Relaxed structures from a DFT study of interstitial B near the interface of SiO2 on Si(001) (model 2)

They can include metastable forms and reference structures, such as a clean host or a free molecule. Learned potentials proposed many of the starting structures, and made any amorphous part.

A periodic cell (BH6O84Si167, net moment 1 μB), relaxed in r2SCAN:
258
Lattice="12.1738 0 0 0 12.1738 0 0.0833 -0.0539 29.9199" pbc="T T T"
H 12.125 8.181 0.059
Si 9.07 6.952 0.209
Si 7.024 10.747 0.538
Si 4.109 5.248 0.675
O 7.852 7.934 0.663
Si 0.936 0.405 0.812
O 8.606 5.575 0.924
H 3.524 1.231 1.118
Si 10.059 3.008 1.083
O 3.864 6.8 1.063
Si 11.165 7.756 1.093
O 2.044 11.419 1.143
Si 4.909 1.759 1.22
Si 0.022 4.095 1.221
Si 10.909 11.641 1.253
Si 7.314 8.843 1.939
O 2.981 9.098 1.888
Si 6.144 0.053 2.211
Si 8.734 4.59 2.228
Si 1.132 2.332 2.295
Si 4.736 3.757 2.373
Si 3.539 7.65 2.419
Si 9.92 1.149 2.474
Si 12.053 6.067 2.465
Si 10.992 9.656 2.465
Si 2.51 10.564 2.457
Si 6.739 4.274 3.531
Si 5.587 8.005 3.508
Si 7.929 0.662 3.629
Si 9.029 9.19 3.62
Si 4.35 11.497 3.615
Si 2.954 3.005 3.679
Si 1.793 6.675 3.708
Si 10.271 5.458 3.82
Si 0.633 10.224 3.829
Si 11.643 1.811 3.871
Si 6.13 6.127 4.893
Si 3.676 1.166 4.973
Si 7.312 2.478 4.985
Si 9.636 7.351 5.043
Si 4.938 9.719 5.019
Si 8.488 10.997 5.016
Si 2.388 4.836 5.053
Si 0.042 12.107 5.13
Si 10.97 3.654 5.156
Si 1.22 8.431 5.17
Si 5.491 1.828 6.342
Si 4.292 5.481 6.303
Si 1.89 0.57 6.413
Si 9.111 3.034 6.426
Si 7.854 6.704 6.403
Si 11.497 7.89 6.433
Si 3.102 9.098 6.403
Si 6.704 10.367 6.41
Si 10.327 11.543 6.405
Si 0.612 4.268 6.488
Si 6.099 0.022 7.748
Si 4.889 3.658 7.702
Si 3.682 7.274 7.741
Si 9.733 1.195 7.769
Si 1.242 2.396 7.777
Si 8.501 4.875 7.763
Si 12.139 6.09 7.816
Si 7.278 8.532 7.766
Si 10.928 9.732 7.781
Si 2.482 10.931 7.767
Si 7.922 0.594 9.133
Si 11.573 1.776 9.133
Si 3.078 3.036 9.095
Si 6.688 4.247 9.119
Si 1.834 6.72 9.112
Si 5.466 7.916 9.131
Si 9.1 9.117 9.129
Si 0.615 10.353 9.098
Si 4.289 11.58 9.12
Si 10.317 5.465 9.157
Si 2.461 4.87 10.43
Si 3.666 1.215 10.491
Si 7.294 2.409 10.488
Si 10.938 3.608 10.474
Si 6.108 6.093 10.469
Si 9.72 7.316 10.499
Si 1.221 8.557 10.475
Si 4.867 9.761 10.483
Si 8.518 10.94 10.5
Si 12.18 12.128 10.528
Si 0.628 4.248 11.755
Si 4.28 5.482 11.803
Si 11.553 7.967 11.829
Si 3.027 9.206 11.84
Si 6.684 10.361 11.848
Si 1.85 0.591 11.873
Si 5.481 1.796 11.875
Si 9.12 2.99 11.852
Si 7.907 6.718 11.866
Si 10.347 11.476 11.897
Si 1.234 2.463 13.15
Si 12.181 6.092 13.052
Si 3.679 7.351 13.095
Si 9.69 1.126 13.207
Si 4.91 3.669 13.181
Si 8.511 4.851 13.171
Si 7.329 8.58 13.218
Si 2.426 10.966 13.327
Si 6.024 12.123 13.268
Si 10.952 9.681 13.366
Si 1.815 6.772 14.35
Si 11.56 1.815 14.437
Si 10.384 5.51 14.401
Si 3.077 3.054 14.504
Si 5.472 7.956 14.48
Si 7.866 0.485 14.605
Si 6.727 4.263 14.574
Si 9.102 9.038 14.742
Si 0.6 10.394 14.747
Si 4.25 11.505 14.753
Si 2.523 5.014 15.676
Si 6.219 6.202 15.822
Si 7.352 2.396 15.87
Si 10.83 3.574 15.862
Si 1.299 8.437 15.936
Si 12.126 0.175 16.011
Si 3.632 1.289 15.965
Si 9.257 7.015 16.069
Si 4.887 9.575 16.107
Si 8.493 10.926 16.142
O 7.645 6.749 16.507
B 10.429 5.508 16.564
Si 0.592 4.437 16.857
Si 11.514 7.575 16.915
Si 4.162 6.039 17.052
Si 10.075 0.211 17.245
Si 5.517 1.966 17.214
Si 9.257 2.479 17.239
O 11.767 5.863 17.218
Si 1.751 0.977 17.341
Si 3.266 8.261 17.306
Si 6.763 9.949 17.538
O 5.251 3.322 18.075
O 5.971 0.848 18.297
H 2.113 12.052 18.272
O 11.437 8.117 18.449
Si 1.421 3.07 18.536
O 9.062 3.227 18.708
Si 4.244 4.411 18.716
O 3.012 8.571 18.905
Si 6.016 11.583 19.02
O 2.846 3.659 19.085
O 9.906 10.119 19.182
O 8.903 7.774 19.279
Si 7.351 8.355 19.301
Si 10.488 11.614 19.398
O 6.293 7.116 19.486
Si 10.294 8.593 19.48
O 4.532 11.307 19.627
O 0.41 2.98 19.797
O 12.061 11.639 19.847
O 4.902 4.936 20.096
Si 8.862 3.142 20.314
O 7.065 11.654 20.258
Si 2.957 8.329 20.509
H 7.234 9.152 20.543
O 9.648 0.042 20.649
Si 5.411 6.369 20.642
O 7.86 1.928 20.666
O 2.331 0.002 20.793
O 1.465 7.87 20.934
O 10.992 8.568 20.924
O 10.287 2.863 21.021
O 8.217 4.469 20.991
O 4.101 7.271 20.974
Si 3.659 11.251 20.981
Si 8.117 0.387 21.072
Si 11.875 2.733 21.223
Si 0.754 12.069 21.16
O 3.237 9.722 21.262
O 0.174 1.282 21.742
Si 12.214 7.853 21.704
O 11.751 6.309 21.788
O 6.328 6.018 21.939
O 4.564 11.736 22.221
O 0.131 3.798 22.342
Si 7.329 4.79 22.322
O 0.647 10.944 22.288
H 7.955 0.168 22.511
O 6.54 3.442 22.776
Si 12.024 5.25 22.965
O 0.102 8.591 23.155
Si 12.217 10.166 23.55
O 8.251 5.216 23.59
O 1.165 5.768 23.726
Si 4.593 0.006 23.77
O 4.951 1.574 23.777
O 10.707 10.713 23.782
O 10.82 5.298 24.023
Si 6.102 2.64 24.113
O 3.133 11.891 24.408
Si 9.431 4.779 24.618
O 5.707 11.39 24.62
O 9.558 3.165 24.725
O 7.338 1.842 24.811
O 8.204 10.627 24.77
O 0.964 10.447 24.86
O 3.245 5.199 25.031
O 5.614 6.339 24.967
O 6.317 8.87 24.952
Si 9.726 11.079 25.018
O 5.496 3.725 25.136
O 9.67 0.524 25.214
Si 1.661 5.391 25.202
Si 6.723 10.383 25.346
Si 8.839 1.902 25.43
Si 4.75 5.088 25.523
Si 2.38 10.951 25.479
O 0.978 3.968 25.619
Si 6.051 7.594 25.888
O 3.315 9.691 25.876
O 9.207 5.446 26.08
O 1.288 6.614 26.2
O 10.307 10.17 26.221
O 2.916 2.433 26.569
O 7.387 7.243 26.725
O 0.45 1.546 26.818
Si 1.382 2.898 26.776
O 4.861 7.903 26.939
O 2.136 11.733 26.869
O 8.767 2.216 27.012
O 6.668 10.535 26.977
O 4.731 5.169 27.139
H 3.63 2.648 27.179
Si 8.284 6.02 27.279
Si 3.732 8.992 27.286
O 12.017 8.494 27.495
Si 1.094 7.426 27.591
Si 11.124 9.864 27.57
Si 0.9 0.218 27.667
O 7.31 4.812 27.771
O 2.426 8.294 27.933
O 11.999 11.202 27.854
O 5.431 2.919 28.087
O 1.15 3.681 28.155
Si 5.775 4.51 28.167
O 5.503 0.294 28.262
O 4.413 10.056 28.314
Si 5.83 10.867 28.354
O 9.282 0.145 28.491
Si 8.876 1.713 28.529
O 9.16 6.592 28.521
O 0.92 6.272 28.734
O 9.997 9.777 28.758
Si 5.863 1.672 29.043
O 1.28 0.73 29.16
O 7.458 1.815 29.294
Si 1.314 4.783 29.303
O 9.878 2.644 29.391
O 5.5 5.125 29.627
Si 9.389 11.087 29.581
O 2.886 4.722 29.754

A periodic cell (BH6O84Si167, charge -1), relaxed in r2SCAN:
258
Lattice="12.1738 0 0 0 12.1738 0 0.0833 -0.0539 29.9199" pbc="T T T"
H 12.087 8.136 0.051
Si 9.035 6.929 0.244
Si 6.996 10.722 0.551
Si 4.083 5.228 0.68
O 7.819 7.906 0.701
Si 0.912 0.379 0.845
O 8.584 5.546 0.953
H 3.515 1.205 1.136
Si 10.045 2.974 1.098
O 3.865 6.782 1.068
Si 11.145 7.721 1.106
Si 4.899 1.739 1.233
Si 0.008 4.062 1.22
O 2.03 11.394 1.153
Si 10.888 11.607 1.268
O 2.979 9.071 1.895
Si 7.295 8.825 1.972
Si 6.136 0.031 2.225
Si 8.725 4.552 2.249
Si 1.123 2.306 2.313
Si 4.725 3.736 2.381
Si 3.534 7.623 2.429
Si 9.915 1.117 2.495
Si 12.047 6.029 2.469
Si 10.987 9.622 2.476
Si 2.504 10.536 2.466
Si 6.732 4.235 3.549
Si 5.579 7.97 3.526
Si 7.927 0.624 3.648
Si 9.03 9.153 3.636
Si 4.347 11.464 3.626
Si 2.953 2.968 3.694
Si 1.792 6.634 3.711
Si 10.273 5.413 3.834
Si 0.632 10.186 3.84
Si 11.643 1.775 3.892
Si 6.131 6.091 4.908
Si 3.68 1.127 4.992
Si 7.31 2.437 5.005
Si 4.942 9.685 5.03
Si 8.503 10.957 5.032
Si 2.391 4.798 5.065
Si 9.643 7.307 5.052
Si 0.056 12.069 5.147
Si 10.973 3.614 5.178
Si 1.225 8.39 5.175
Si 4.297 5.433 6.316
Si 1.905 0.518 6.441
Si 5.497 1.78 6.365
Si 9.116 2.983 6.445
Si 7.865 6.658 6.412
Si 11.509 7.838 6.441
Si 3.111 9.049 6.409
Si 6.719 10.317 6.414
Si 10.348 11.493 6.424
Si 0.622 4.221 6.505
Si 4.898 3.613 7.723
Si 3.696 7.227 7.75
Si 9.752 1.141 7.786
Si 1.258 2.351 7.798
Si 8.509 4.828 7.774
Si 12.155 6.044 7.831
Si 7.3 8.486 7.773
Si 10.957 9.674 7.797
Si 2.505 10.867 7.79
Si 6.123 12.137 7.754
Si 7.943 0.525 9.146
Si 3.091 2.991 9.123
Si 6.706 4.191 9.138
Si 1.853 6.671 9.127
Si 5.493 7.853 9.13
Si 9.125 9.069 9.14
Si 0.648 10.27 9.13
Si 4.332 11.498 9.129
Si 11.594 1.719 9.151
Si 10.328 5.413 9.161
Si 3.705 1.14 10.47
Si 7.323 2.342 10.49
Si 10.951 3.558 10.477
Si 2.479 4.838 10.459
Si 6.131 6.043 10.483
Si 9.742 7.266 10.502
Si 1.262 8.481 10.535
Si 4.923 9.676 10.502
Si 8.551 10.88 10.53
Si 0.035 12.055 10.533
Si 1.906 0.495 11.84
Si 0.628 4.217 11.762
Si 4.313 5.44 11.832
Si 5.509 1.713 11.858
Si 9.144 2.918 11.861
Si 7.94 6.653 11.872
Si 11.559 7.892 11.86
Si 3.112 9.11 11.884
Si 6.739 10.252 11.889
Si 10.384 11.426 11.922
Si 1.286 2.386 13.054
Si 4.941 3.59 13.149
Si 12.144 6.025 13.117
Si 9.766 1.086 13.24
Si 8.534 4.786 13.159
Si 3.77 7.282 13.206
Si 6.064 12.042 13.246
Si 7.412 8.476 13.291
Si 2.494 10.888 13.322
Si 10.973 9.62 13.391
Si 11.698 1.768 14.424
Si 3.079 3.007 14.415
Si 1.815 6.723 14.357
Si 6.753 4.149 14.543
Si 10.358 5.332 14.505
Si 7.901 0.417 14.565
Si 5.616 7.868 14.642
Si 0.665 10.302 14.715
Si 9.166 8.938 14.848
Si 4.304 11.475 14.754
Si 2.42 4.899 15.619
Si 7.515 2.324 15.835
Si 10.997 3.493 15.796
Si 0.1 0.088 15.935
Si 3.689 1.313 15.895
Si 6.077 5.933 15.949
Si 1.28 8.374 15.957
Si 9.71 6.894 16.126
Si 8.533 10.883 16.12
Si 4.948 9.575 16.168
Si 10.193 0.187 17.027
Si 0.599 4.459 16.987
Si 3.975 5.99 16.966
Si 5.587 2.071 17.09
Si 9.441 2.443 17.198
O 7.156 5.939 17.23
Si 11.729 7.327 17.182
Si 1.857 0.892 17.321
Si 3.263 8.256 17.27
B 8.473 5.806 17.543
Si 6.786 10.091 17.627
O 0.161 5.894 17.722
O 5.466 3.485 17.907
O 5.681 0.93 18.224
H 2.276 11.935 18.191
Si 1.593 3.007 18.493
O 11.357 8.24 18.487
Si 4.36 4.437 18.617
O 8.874 5.024 18.601
O 3.093 3.481 18.948
O 3.016 8.536 18.877
Si 5.971 11.781 19.068
Si 10.47 11.762 19.228
O 9.803 10.279 19.29
O 8.847 7.938 19.428
Si 7.321 8.58 19.448
Si 10.252 8.758 19.532
O 6.258 7.361 19.671
O 4.544 11.35 19.724
Si 8.905 3.889 19.822
O 12.012 11.679 19.796
O 7.929 2.565 19.885
O 0.776 3.136 19.885
O 4.966 5.053 19.989
O 7.011 0.052 20.241
O 9.611 0.513 20.249
O 10.39 3.384 20.293
Si 2.89 8.348 20.479
Si 8.161 1.129 20.63
H 7.225 9.447 20.649
Si 5.366 6.458 20.686
O 2.246 0.124 20.79
O 1.402 7.858 20.876
Si 11.793 2.953 20.974
O 4.015 7.303 21.027
O 10.988 8.745 20.962
Si 3.543 11.312 20.987
Si 0.636 0.062 21.099
O 8.341 4.758 21.109
O 3.064 9.785 21.188
O 12.066 1.441 21.518
Si 12.188 7.963 21.698
O 11.631 6.46 21.848
O 6.222 6.034 22.005
H 8.148 1.296 22.088
O 11.983 3.88 22.279
O 0.552 11.217 22.334
O 4.412 11.698 22.285
Si 7.324 4.878 22.351
O 6.599 3.453 22.706
Si 11.882 5.326 22.952
O 0.201 8.745 23.116
Si 12.205 10.305 23.536
O 4.983 1.588 23.701
O 8.139 5.267 23.712
O 1.089 5.709 23.686
Si 4.558 0.04 23.793
O 10.661 10.725 23.797
Si 6.117 2.671 24.043
O 10.733 5.41 24.071
O 3.126 12.015 24.521
O 5.67 11.408 24.635
Si 9.372 4.828 24.669
O 7.326 1.887 24.805
O 9.544 3.213 24.751
O 8.164 10.661 24.787
O 0.934 10.575 24.867
O 5.46 3.754 25.04
O 3.18 5.194 25.009
O 5.538 6.365 24.953
O 6.291 8.88 24.961
Si 9.689 11.106 25.027
O 9.648 0.553 25.213
Si 1.591 5.365 25.166
Si 8.824 1.935 25.428
Si 6.684 10.397 25.355
Si 4.695 5.089 25.481
Si 2.355 11.018 25.518
O 0.919 3.943 25.611
Si 5.998 7.599 25.884
O 3.269 9.725 25.871
O 9.187 5.458 26.15
O 1.213 6.594 26.164
O 10.263 10.2 26.238
O 2.882 2.436 26.517
O 7.318 7.228 26.74
O 0.416 1.529 26.839
Si 1.348 2.881 26.762
O 4.802 7.909 26.926
O 2.119 11.731 26.947
O 8.75 2.214 27.02
O 6.624 10.527 26.99
O 4.69 5.133 27.102
H 3.59 2.589 27.152
Si 8.224 6.02 27.312
Si 3.676 8.999 27.272
O 11.963 8.479 27.48
Si 1.039 7.406 27.559
Si 11.083 9.858 27.575
Si 0.859 0.211 27.707
O 7.261 4.792 27.774
O 2.367 8.284 27.896
O 11.967 11.184 27.884
O 5.386 2.889 28.076
O 1.149 3.663 28.147
Si 5.723 4.483 28.145
O 5.46 0.273 28.282
O 4.364 10.041 28.321
Si 5.786 10.845 28.368
O 9.251 0.13 28.503
Si 8.849 1.7 28.532
O 9.092 6.593 28.556
O 0.886 6.25 28.706
O 9.961 9.759 28.766
Si 5.83 1.656 29.047
O 1.228 0.733 29.197
O 7.426 1.806 29.285
Si 1.284 4.768 29.295
O 9.852 2.618 29.407
O 5.451 5.097 29.605
Si 9.359 11.07 29.592
O 2.847 4.719 29.773

A periodic cell (BH6O84Si167, charge -1), relaxed in r2SCAN:
258
Lattice="12.1738 0 0 0 12.1738 0 0.0833 -0.0539 29.9199" pbc="T T T"
H 12.09 8.169 0.059
Si 9.043 6.94 0.233
Si 7.013 10.733 0.554
Si 4.103 5.233 0.678
O 7.821 7.912 0.691
Si 0.924 0.394 0.829
O 8.593 5.552 0.933
H 3.514 1.218 1.119
Si 10.055 2.99 1.103
O 3.865 6.787 1.057
Si 11.145 7.739 1.104
O 2.035 11.405 1.142
Si 4.899 1.747 1.223
Si 0.016 4.077 1.233
Si 10.899 11.626 1.264
O 2.98 9.084 1.882
Si 7.298 8.832 1.963
Si 6.135 0.043 2.218
Si 8.726 4.57 2.24
Si 1.127 2.316 2.309
Si 4.73 3.742 2.378
Si 3.534 7.635 2.416
Si 9.914 1.131 2.491
Si 12.046 6.051 2.469
Si 10.984 9.639 2.473
Si 2.505 10.547 2.455
Si 6.733 4.252 3.541
Si 5.576 7.982 3.515
Si 7.921 0.644 3.64
Si 9.025 9.171 3.627
Si 4.344 11.478 3.618
Si 2.952 2.984 3.688
Si 1.792 6.655 3.703
Si 10.266 5.437 3.826
Si 0.631 10.203 3.83
Si 11.641 1.791 3.884
Si 6.122 6.105 4.899
Si 3.674 1.143 4.981
Si 7.303 2.458 4.997
Si 9.631 7.328 5.046
Si 4.932 9.696 5.02
Si 8.489 10.975 5.019
Si 2.385 4.817 5.054
Si 0.048 12.084 5.135
Si 10.965 3.634 5.164
Si 1.218 8.408 5.167
Si 4.286 5.453 6.31
Si 1.895 0.537 6.425
Si 5.484 1.806 6.356
Si 9.108 3.008 6.433
Si 7.851 6.677 6.405
Si 11.497 7.861 6.429
Si 3.1 9.068 6.402
Si 6.706 10.333 6.402
Si 10.333 11.516 6.404
Si 0.612 4.246 6.49
Si 4.878 3.636 7.722
Si 3.676 7.245 7.744
Si 6.106 12.156 7.733
Si 9.74 1.166 7.767
Si 1.247 2.373 7.775
Si 8.495 4.849 7.767
Si 12.135 6.065 7.818
Si 7.279 8.504 7.766
Si 10.933 9.7 7.775
Si 2.488 10.89 7.776
Si 7.926 0.547 9.114
Si 11.585 1.747 9.125
Si 3.063 3.013 9.119
Si 6.688 4.221 9.131
Si 1.827 6.693 9.117
Si 5.467 7.881 9.126
Si 9.109 9.087 9.123
Si 0.618 10.303 9.103
Si 4.314 11.525 9.11
Si 10.313 5.438 9.156
Si 3.691 1.162 10.461
Si 7.301 2.357 10.463
Si 10.941 3.575 10.46
Si 2.43 4.856 10.457
Si 6.106 6.074 10.48
Si 9.724 7.29 10.497
Si 1.213 8.512 10.501
Si 4.891 9.713 10.492
Si 8.531 10.907 10.493
Si 12.195 12.092 10.507
Si 1.892 0.514 11.829
Si 5.496 1.747 11.849
Si 9.126 2.929 11.818
Si 0.583 4.244 11.792
Si 4.269 5.464 11.806
Si 3.042 9.162 11.841
Si 7.912 6.707 11.867
Si 11.535 7.929 11.861
Si 6.724 10.287 11.858
Si 10.371 11.443 11.876
Si 1.295 2.4 13.057
Si 4.913 3.626 13.138
Si 8.509 4.797 13.092
Si 3.669 7.322 13.126
Si 9.739 1.091 13.192
Si 12.084 6.064 13.151
Si 6.046 12.068 13.23
Si 7.418 8.555 13.289
Si 2.441 10.909 13.335
Si 10.92 9.663 13.369
Si 11.696 1.703 14.364
Si 3.087 3.019 14.445
Si 1.785 6.717 14.369
Si 6.731 4.24 14.498
Si 10.256 5.368 14.508
Si 5.499 7.957 14.479
Si 7.887 0.435 14.552
Si 0.601 10.29 14.733
Si 4.281 11.482 14.733
Si 9.208 8.91 14.869
Si 11.088 3.51 15.631
Si 2.538 4.947 15.651
Si 7.435 2.383 15.75
Si 6.255 6.178 15.78
Si 3.69 1.292 15.911
Si 12.207 0.089 15.972
Si 1.137 8.314 15.969
Si 4.87 9.563 16.119
Si 8.53 10.899 16.103
Si 9.367 6.559 16.361
O 7.681 6.716 16.45
Si 0.647 4.436 16.937
Si 9.442 2.544 16.972
Si 4.171 6.029 16.995
Si 5.598 2.028 17.12
Si 10.136 0.238 17.15
Si 11.527 7.21 17.199
Si 1.842 0.867 17.314
Si 3.191 8.225 17.265
Si 6.763 9.998 17.554
O 9.287 5.343 17.674
O 0.109 5.82 17.676
O 5.412 3.406 17.978
O 5.913 0.884 18.212
H 2.247 11.905 18.186
B 9.235 4.161 18.267
Si 1.538 2.956 18.481
Si 4.325 4.408 18.649
O 11.376 8.082 18.569
O 2.986 8.53 18.877
O 2.994 3.533 18.979
Si 6.032 11.677 19.017
O 9.93 10.21 19.2
Si 10.514 11.715 19.331
O 8.843 7.903 19.424
Si 7.291 8.458 19.371
O 6.279 7.182 19.583
Si 10.262 8.682 19.553
O 4.567 11.367 19.66
O 0.609 2.943 19.813
O 12.077 11.708 19.835
O 4.934 4.948 20.054
O 7.996 2.275 20.195
Si 8.975 3.593 20.194
O 7.077 11.949 20.235
O 9.666 0.258 20.513
Si 2.919 8.329 20.48
H 7.102 9.305 20.578
Si 5.37 6.377 20.671
O 2.333 0.042 20.819
Si 8.171 0.797 20.845
O 10.38 3.043 20.834
O 1.423 7.915 20.932
O 4.03 7.247 20.98
O 10.959 8.691 21.005
Si 3.653 11.27 20.98
Si 11.931 2.798 21.165
O 3.222 9.736 21.203
Si 0.744 12.131 21.163
O 8.338 4.659 21.256
O 0.131 1.334 21.75
Si 12.185 7.919 21.719
O 11.702 6.38 21.795
O 6.219 6.01 22.016
H 8.02 0.827 22.305
O 0.151 3.86 22.311
O 0.631 11.008 22.301
O 4.54 11.695 22.257
Si 7.28 4.853 22.454
O 6.553 3.43 22.79
Si 11.963 5.289 22.943
O 0.125 8.637 23.182
Si 12.211 10.213 23.556
Si 4.583 -0.001 23.788
O 4.939 1.568 23.769
O 8.081 5.267 23.813
O 1.067 5.811 23.767
O 10.695 10.741 23.796
O 10.709 5.294 23.947
Si 6.078 2.639 24.122
O 3.129 11.909 24.45
O 9.51 3.174 24.743
Si 9.377 4.791 24.669
O 5.696 11.397 24.654
O 8.19 10.618 24.777
O 7.291 1.849 24.868
O 0.944 10.494 24.88
O 3.176 5.187 25.034
O 5.524 6.356 24.969
O 6.291 8.869 24.959
Si 9.708 11.086 25.027
O 5.437 3.733 25.116
O 9.633 0.528 25.236
Si 1.595 5.396 25.215
Si 6.711 10.377 25.358
Si 8.805 1.907 25.453
Si 4.686 5.087 25.52
Si 2.365 10.967 25.507
O 0.907 3.973 25.629
Si 6.019 7.588 25.887
O 3.285 9.693 25.901
O 9.27 5.437 26.156
O 1.259 6.612 26.235
O 10.293 10.175 26.231
O 2.876 2.456 26.535
O 7.372 7.211 26.688
O 0.419 1.546 26.836
Si 1.341 2.903 26.775
O 2.125 11.744 26.903
O 8.761 2.221 27.036
O 4.856 7.913 26.966
O 6.664 10.513 26.993
O 4.692 5.156 27.138
H 3.587 2.626 27.163
Si 8.271 6.013 27.291
Si 3.717 8.994 27.307
O 12.005 8.5 27.517
Si 1.078 7.427 27.622
Si 11.106 9.867 27.581
Si 0.878 0.222 27.687
O 7.283 4.803 27.753
O 11.979 11.204 27.872
O 2.416 8.29 27.959
O 5.416 2.904 28.078
O 1.138 3.684 28.159
Si 5.75 4.498 28.154
O 5.513 0.286 28.266
O 4.399 10.063 28.331
Si 5.827 10.856 28.368
O 9.256 0.139 28.509
Si 8.864 1.711 28.549
O 9.113 6.604 28.544
O 0.91 6.271 28.764
O 9.977 9.773 28.766
Si 5.854 1.668 29.047
O 1.257 0.737 29.179
O 7.446 1.829 29.311
Si 1.303 4.774 29.318
O 9.876 2.63 29.41
O 5.486 5.106 29.619
Si 9.373 11.08 29.597
O 2.875 4.707 29.766
